DFT results

[hybrid DFT (HSE06)] hexagonal lanthanum platinum phosphide (LaPtP) (space group P-6m2): density of states within about 0.2 eV of the Fermi energy = 0.284 states/eV per atom, Fermi velocity averaged over the Fermi surface = 3.764 10⁵ m/s
[hybrid DFT (HSE06)] orthorhombic Y4AsTe3 (space group Cmmm) (remark: doubtful: it includes the strain energy of another functional's geometry): E_form = -1.64 eV/atom
[r2SCAN+SOC] tetragonal MoRh6Sn intermetallic (space group P4/mmm), using the MoRh6Ga cell parameters: calculated band gap = 0.00 eV
[optB88-vdW] CdZn7S7Se (space group P3m1): calculated Eg^dir = 0.910 eV